Computed values

Compound & Case & Theory & Remark & Result \\
\hline
amorphous HfO$_{2}$ with a surface F density of 6.7 nm⁻² & MoCl5 adsorbed on a full inhibitor layer of butanethiol (bound by BuSH + F* → C4H9S* + HF; 4.2 per nm²), less one molecule per cell,, lateral cell area 1.19 nm², under 10 Pa of gas & transition-state theory on HSE06-D3(BJ)//r2SCAN+rVV10 & not checked against measurements; one patch of a glass that a learned potential made; the slab has a lower form; with estimated vibrations & log10 of the equilibrium fractional coverage by the intact molecule, ignoring reactions (400 °C) -6.2 \\
hydroxylated hexagonal La2O3(0001), with 10.0 OH per nm² & tetrakis(dimethylamido)hafnium adsorbed on a full inhibitor layer of aniline (bound by aniline + OH* → C6H6N* + H2O; 3.3 per nm²), 1.20 nm² cell, gas at 10 Pa & transition-state theory on HSE06-D3(BJ)//r2SCAN+rVV10 & not checked against measurements; the slab has a lower form; the surface has many forms, and lower ones may exist; with estimated vibrations & log10 of the equilibrium fractional coverage by the intact molecule, ignoring reactions (250 °C) -7.9 \\
bare Pt(111) surface & bis(acetylacetonato)dicarbonylruthenium adsorbed, lateral cell area 1.67 nm², under 10 Pa of gas & transition-state theory on rev-vdW-DF2//r2SCAN+rVV10 & this method missed its lab check on desorption; its electronic state is in doubt; the adsorbed molecule has a nearly broken bond & log10 of the equilibrium fractional coverage by the intact molecule, ignoring reactions (250 °C) 0.0 \\
(101) face of α-cristobalite (SiO$_{2}$) bearing 4.9 single silanol groups per square nanometer & methoxo(methyl)bis(methylcyclopentadienyl)hafnium adsorbed, lateral cell area 1.63 nm², under 10 Pa of gas & transition-state theory on HSE06-D3(BJ)//r2SCAN+rVV10 & not checked against measurements & log10 of the equilibrium fractional coverage by the intact molecule, ignoring reactions (250 °C) -4.7 \\
bare W(110) surface & tricarbonyl(cycloheptatriene)molybdenum adsorbed on a full inhibitor layer of butanethiol (bound by BuSH → C4H9S* + ½ H2; 6.1 per nm²), lateral cell area 1.48 nm², under 10 Pa of gas & transition-state theory on rev-vdW-DF2//r2SCAN+rVV10 & not checked against measurements; its electronic state is in doubt; with estimated vibrations & log10 of the equilibrium fractional coverage by the intact molecule, ignoring reactions (250 °C) -11.2 \\
Si(110):H with one Si–H bond per top-layer atom & tetrakis(ethylmethylamido)hafnium adsorbed, lateral cell area 1.25 nm², under 10 Pa of gas & transition-state theory on optB88-vdW//r2SCAN+rVV10 & not checked against measurements; crowded by its periodic images & log10 of the equilibrium fractional coverage by the intact molecule, ignoring reactions (250 °C) -5.8 \\
bare Ru(10$\bar{1}$0) surface & MoCl5 adsorbed on a full inhibitor layer of aniline (bound by aniline → C6H6N* + ½ H2; 3.3 per nm²), less one molecule per cell,, lateral cell area 0.92 nm², under 10 Pa of gas & transition-state theory on optB88-vdW//r2SCAN+rVV10 & not checked against measurements; its electronic state is in doubt; r2SCAN+rVV10's magnetism here may be an artefact; with estimated vibrations & log10 of the equilibrium fractional coverage by the intact molecule, ignoring reactions (400 °C) 0.0 \\
bare TiN(100) & tricarbonyl(trimethylenemethane)ruthenium adsorbed on a full inhibitor layer of trimethoxy(phenyl)silane (bound by SiPh(OMe)3 → SiC8H11O2* + CH3O*; 1.1 per nm²), 1.78 nm² cell, gas at 10 Pa & transition-state theory on r2SCAN+rVV10 & not checked against measurements; the adsorbed precursor has a lower state, perhaps behind a barrier; with estimated vibrations & log10 of the equilibrium fractional coverage by the intact molecule, ignoring reactions (250 °C) -7.1 \\
bare Cu(111) surface & tris(tert-butoxy)(hydroxy)silane adsorbed on a full inhibitor layer of butanethiol (bound by BuSH → C4H9S* + ½ H2; 6.1 per nm²), lateral cell area 1.48 nm², under 10 Pa of gas & transition-state theory on optB88-vdW//r2SCAN+rVV10 & not checked against measurements; with estimated vibrations & log10 of the equilibrium fractional coverage by the intact molecule, ignoring reactions (250 °C) -8.7 \\
amorphous Al$_{2}$O$_{3}$ with 7.2 OH/nm² & WOCl4 adsorbed on a full inhibitor layer of (dimethylamino)trimethylsilane (bound by SiMe3(NMe2) + H* → SiC3H9* + C2H7N; 2.7 per nm²), less one molecule per cell,, lateral cell area 1.11 nm², under 10 Pa of gas & transition-state theory on r2SCAN+rVV10 & not checked against measurements; one patch of a glass that a learned potential made; the adsorbed precursor has a lower state, perhaps behind a barrier; the slab has a lower form; with estimated vibrations & log10 of the equilibrium fractional coverage by the intact molecule, ignoring reactions (400 °C) -3.7 \\
θ-TaN(0001) surface with NH at full coverage in place of the next N layer & tetrakis(dimethylamido)hafnium adsorbed, lateral cell area 0.89 nm², under 10 Pa of gas & transition-state theory on optB88-vdW//r2SCAN+rVV10 & not checked against measurements; a structure isn't fully relaxed; its electronic state is in doubt & log10 of the equilibrium fractional coverage by the intact molecule, ignoring reactions (250 °C) -5.6 \\
wurtzite CoO(0001) with 5.7 bridging OH per nm² (a model of cobalt's native oxide) & HfCl4 adsorbed on a full inhibitor layer of butylphosphonic acid (bound by BuPO3H2 → PC4H10O3* + H*; 2.8 per nm²), less one molecule per cell,, 1.40 nm² cell, gas at 10 Pa & transition-state theory on r2SCAN+rVV10 & not checked against measurements; with estimated vibrations & log10 of the equilibrium fractional coverage by the intact molecule, ignoring reactions (250 °C) 0.0 \\
bare Mo(110) surface & (cyclopentadienyl)indium adsorbed on a full inhibitor layer of butanethiol (bound by BuSH → C4H9S* + ½ H2; 5.9 per nm²), less one molecule per cell,, lateral cell area 1.54 nm², under 10 Pa of gas & transition-state theory on rev-vdW-DF2//r2SCAN+rVV10 & not checked against measurements; with estimated vibrations & log10 of the equilibrium fractional coverage by the intact molecule, ignoring reactions (250 °C) -9.8 \\
amorphous Si$_{2}$N$_{2}$O functionalized with NH$_{2}$ at 1.7/nm², OH at 3.4/nm² and NH at 3.4/nm² & bis(ethylbenzene)molybdenum adsorbed, lateral cell area 1.18 nm², under 10 Pa of gas & transition-state theory on HSE06-D3(BJ)//r2SCAN+rVV10 & not checked against measurements; one patch of a glass that a learned potential made; the slab has a lower form & log10 of the equilibrium fractional coverage by the intact molecule, ignoring reactions (250 °C) -4.6 \\
clean C54-TiSi$_{2}$(001) surface & tetrakis(dimethylamido)hafnium adsorbed on a full inhibitor layer of 3-hexyne (bound by hexyne → C6H9* + H*; 2.6 per nm²), less one molecule per cell,, lateral cell area 1.57 nm², under 10 Pa of gas & transition-state theory on r2SCAN+rVV10 & not checked against measurements; the slab has a lower form; with estimated vibrations & log10 of the equilibrium fractional coverage by the intact molecule, ignoring reactions (250 °C) -1.0 \\
amorphous Si$_{3}$N$_{4}$ with surface densities of 4.3 NH$_{2}$ and 4.3 NH per nm² & tetrakis(dimethylamido)hafnium adsorbed on a full inhibitor layer of octylphosphonic acid (bound by OctPO3H2 + NH2* → PC8H18O3* + NH3; 4.3 per nm²), lateral cell area 1.16 nm², under 10 Pa of gas & transition-state theory on optB88-vdW//r2SCAN+rVV10 & not checked against measurements; one patch of a glass that a learned potential made; the slab has a lower form; with estimated vibrations & log10 of the equilibrium fractional coverage by the intact molecule, ignoring reactions (250 °C) -7.8 \\
Cu$_{2}$O(100) terminated by 5.6 bridging OH per nm² (native Cu oxide model) with the chemisorbed product of MoOCl$_{4}$ at O-H*, namely O-MoOCl$_{3}$*, after HCl is eliminated & H2 adsorbed, lateral cell area 1.43 nm², under 10 Pa of gas & transition-state theory on optB88-vdW//r2SCAN+rVV10 & not checked against measurements; the precursor's own reaction is doubtful & log10 of the equilibrium fractional coverage by the intact molecule, ignoring reactions (250 °C) -6.8 \\
Co(0001)-(1×1)-H with H in fcc sites & MoO2Cl2 adsorbed, lateral cell area 0.84 nm², under 10 Pa of gas & transition-state theory on optB88-vdW//r2SCAN+rVV10 & not checked against measurements; another reaction may be faster & log10 of the equilibrium fractional coverage by the intact molecule, ignoring reactions (250 °C) -8.1 \\